DFT results

Calculations on orthorhombic Fe3NiP2 (Pmn2_1) with WC (remark: doubtful: it includes the strain energy of another functional's geometry) yield a formation energy per atom of -0.6 eV per atom.

Calculations on Cs2PbCdBrCl5 (Pmmm) with GGA-PBEsol yield a formation energy per atom of -1.5 eV per atom.

Calculations on orthorhombic TaWMoSi6 (Fmm2) with PET-MAD-S 1.6 (machine-learned potential) yield a formation energy per atom of -0.4 eV per atom.

Calculations on monoclinic Sn4In3SbSe10 (Pm) with PET-OMat-S (machine-learned potential) yield a formation energy per atom of -0.4 eV per atom.

Calculations on tetragonal Na2Zn2AsSb (P4mm) with rVV10 (remark: doubtful: it includes the strain energy of another functional's geometry) yield a formation energy per atom of -0.3 eV per atom.

Calculations on trigonal AgGaSeTe (P3m1) with PBE+D3(BJ) (remark: doubtful: it includes the strain energy of another functional's geometry) yield a formation energy per atom of -0.2 eV per atom.

With WC, we obtain for trigonal InBPSb (P3m1) (remark: doubtful: it includes the strain energy of another functional's geometry) a formation energy per atom of 0.1 eV per atom.

Calculations on orthorhombic CoWMo2Si8 (Immm) with MACE-MPA-0 (machine-learned potential) yield a formation energy per atom of -0.3 eV per atom.

With r²SCAN, we obtain for InGaC3N6 (R3c) (remark: doubtful: it includes the strain energy of another functional's geometry) a formation energy per atom of -0.1 eV per atom.

Calculations on TiVSi2 (Immm) with GGA-PBEsol yield a formation energy per atom of -0.5 eV per atom.

With GGA-PBEsol, we obtain for monoclinic Sc2GaAl3N6 (C2/m) a formation energy per atom of -1.3 eV per atom.

Calculations on orthorhombic ZrSn2 (Fddd) with DFT-LDA (remark: doubtful: it includes the strain energy of another functional's geometry) yield a formation energy per atom of -0.5 eV per atom.

Calculations on monoclinic Sb4SSe2Te3 (Cm) with PET-MAD-S 1.6+D3(BJ) (machine-learned potential) yield a formation energy per atom of -0.2 eV per atom.

With GGA-PBE, we obtain for α-LaC2 a formation energy per atom of -0.2 eV per atom. In the lab, it shows a formation enthalpy of -17 kcal/mol, or -0.246 eV/atom (298 K).

With DFT-LDA, we obtain for monoclinic NaLiNb2Br12 (Pc) (remark: doubtful: it includes the strain energy of another functional's geometry) a formation energy per atom of -1.5 eV per atom.

Calculations on a sheet of SnSi2C3 (Imm2) (1 layer) with rev-vdW-DF2 yield a formation energy per atom of 0.6 eV per atom.